Computed values

According to DFT-r2SCAN, Fe2AlSi [Pm-3m] has a crystal density of 6.44 g/cm3, a formation energy with respect to competing phases of 29 meV per atom, a cohesive energy per atom of 4.65 eV atom⁻¹ and a total density of states (TDOS) at EF of 0.65 per eV per atom.

At the DFT-r2SCAN level, Lu3Cu3Ga8 [Immm] shows a total magnetic moment per atom of 0.00 Bohr magnetons per atom.

According to r2SCAN+rVV10, the (01-1) surface of RhCd12As23 [P1] has a surface formation energy of 0.67 J m⁻².

According to DFT-r2SCAN, Ru2Ir3 [C2/c] has an elongation of the equilibrium morphology of 1, a flatness of the Wulff construction of 1.048, a Wulff-averaged surface energy of 2.87 J m⁻², an E_form (5 nm NP) of 0.286 eV atom⁻¹ and a sphericity of the equilibrium crystal shape of 0.94.

According to r2SCAN+rVV10, the (001) HgXe7I8F56 surface [C2/m] has a surface formation energy of 0.19 J m⁻².

At the RPBE level, the (001) Ta2Se surface [C2/m] shows a ΔE_ads of undissociated H2O at the RPBE level of -0.34 eV.

According to r2SCAN+U, Fe6Ti4O15 [P-1] has a calculated energy band gap of 0.82 eV.

According to DFT-r2SCAN, Gd2AlGe6 [C2/m] has a largest site-resolved magnetic moment of 7.10 μB, a magnetic polarization J of 0.00 T, a Fermi-level spin polarization magnitude of 0.00 % and an E(lowest non-FM order) − E(FM) of -18 meV per magnetic atom.

At the r2SCAN+rVV10 level, rocksalt lanthanum monotelluride shows a total magnetic moment per atom of 0.00 Bohr magnetons per atom.

According to DFT-r2SCAN, Ca2IrSi [Amm2] has a total magnetic moment per atom of 0.00 Bohr magnetons per atom.

According to DFT-r2SCAN, the (102) Ca3Ga2O6 surface [I4/mmm] has a surface formation energy of 1.08 J m⁻².

According to DFT-r2SCAN, Cs2SiS3 [C2/m] has a formation enthalpy of -1.34 eV atom⁻¹.